DFT results

compound	symmetry	functional	remark	energy of formation [eV/atom]
InGa5Bi6	P3m1	DFT (PBEsol)	-	0.06
Ti3Ru2CoAl3	P-62m	mBEEF	-	-0.63
hexagonal SrZn5	P6/mmm	DFT (PBEsol)	-	-0.21
tetragonal AlAs6In5	P-4m2	revTPSS	doubtful: it includes the strain energy of another functional's geometry	-0.21
cubic ordered Sr0.5Ca0.5Cu	Fm-3m	PET-MAD-S 1.6 (machine-learned potential)	-	0.06
orthorhombic Co2MoNb3	Fmm2	PET-OMat-S (machine-learned potential)	-	-0.11
monoclinic Al4N2PSb	Pm	SevenNet-0 (machine-learned potential)	-	-0.61
orthorhombic Cu2MgTa	Pmmm	PET-MAD-S 1.6 (machine-learned potential)	-	0.05
triclinic Ba2O6PbSn3	P1	BEEF-vdW	-	-1.88
monoclinic Ge2S2SnTe2	Cm	DFT (r2SCAN)	-	-0.14
rhombohedral CdCl3ISr	R3m	DFT (r2SCAN)	-	-1.83
hexagonal N3Nb2Zr	P-6m2	WC	-	-1.70
trigonal ordered PtSSe0.5Te0.5	P3m1	rVV10	-	-0.35
SnGeAs2Se2	Pnna	DFT (PBEsol)	doubtful: it includes the strain energy of another functional's geometry	-0.15
tetragonal C3Hf2Ta	I4/mmm	WC	doubtful: it includes the strain energy of another functional's geometry	-0.93
tetragonal Si2WZr2	P4/mbm	DFT (r2SCAN)	-	-0.78